scandium(III) selenide, atomically thin sheet, parallel bilayer, Se-on-Sc stacking; HSE06+D3; conduction band minimum below the vacuum level 4.71 eV
VSe2H, sheet, two layers, turned 180°, Se over Se; DFT-r2SCAN; conduction band minimum below the vacuum level 4.38 eV
SnMgSi$_2$O$_6$, atomically thin sheet, parallel bilayer, Sn-on-Si stacking; DFT (LDA) (remark: doubtful); conduction band minimum below the vacuum level 1.24 eV
chromium sulfide chloride, atomically thin sheet, two monolayers in the same orientation, chlorine above chlorine; DFT (LDA) (remark: doubtful); conduction band minimum below the vacuum level 5.65 eV
SiS2, sheet, two layers, turned 180°, S over S; HSE12s; conduction band minimum below the vacuum level 4.87 eV
germanium phosphide, atomically thin sheet, parallel-stacked bilayer with P directly above non-interfacial P; r2SCAN+D3(BJ); conduction band minimum below the vacuum level 4.47 eV
WSTe, sheet, two layers, parallel, S over W; DFT-r2SCAN (remark: doubtful); conduction band minimum below the vacuum level 3.09 eV
NpO2F2, sheet, two layers, parallel, O over O; PBEsol+U+SOC; conduction band minimum below the vacuum level 6.54 eV
Ga$_2$TeSe, atomically thin sheet, bilayer, parallel stacking, Se above a hollow site; HSEsol (remark: doubtful); conduction band minimum below the vacuum level 3.63 eV
PbZnSeTe, sheet, two layers, turned 180°, Se over Te; rVV10 (remark: doubtful); conduction band minimum below the vacuum level 4.55 eV
SnAt2, sheet; MGGAC; conduction band minimum below the vacuum level 3.53 eV
Po$_2$Bi$_2$S, atomically thin sheet, bilayer, 180° twist, Po on top of Po; PBEsol+D3; conduction band minimum below the vacuum level 4.39 eV
Ge$_2$SeTe, atomically thin sheet; DFT-HSE06 (remark: doubtful); conduction band minimum below the vacuum level 3.17 eV
CdBr2, sheet, two layers, turned 180°, Br over Cd; rev-vdW-DF2; conduction band minimum below the vacuum level 4.43 eV
SrH$_2$S$_2$, atomically thin sheet; DFT (LDA); conduction band minimum below the vacuum level 1.57 eV
Bi$_2$Pb$_2$S$_5$, atomically thin sheet, double layer, interlayer rotation 180°, S over a subsurface S site; r2SCAN+rVV10; conduction band minimum below the vacuum level 5.23 eV
NbS$_2$H, atomically thin sheet, 180°-twisted bilayer, S-on-Nb stacking; r2SCAN+rVV10; conduction band minimum below the vacuum level 4.38 eV
Sb$_2$SSe$_2$, atomically thin sheet, two monolayers in the same orientation, selenium above selenium; DFT (LDA); conduction band minimum below the vacuum level 4.92 eV
nickel dioxide, atomically thin sheet; TASK; conduction band minimum below the vacuum level 6.88 eV
MgCaSbI, atomically thin sheet, parallel bilayer, I-on-Ca stacking; HSE06+D3; conduction band minimum below the vacuum level 3.50 eV
HfSSe, atomically thin sheet, 180°-twisted bilayer, Se-on-S stacking; rev-vdW-DF2 (remark: doubtful); conduction band minimum below the vacuum level 5.21 eV
PbAt2, sheet, two layers, turned 180°, At over At; r2SCAN+rVV10+SOC; conduction band minimum below the vacuum level 4.23 eV
In2SeS, sheet, two layers, parallel, S over In; DFT (LDA) (remark: doubtful); conduction band minimum below the vacuum level 4.65 eV
Sb$_2$S$_2$Te, atomically thin sheet, bilayer, 180° twist, S on top of S; HSE12s; conduction band minimum below the vacuum level 4.75 eV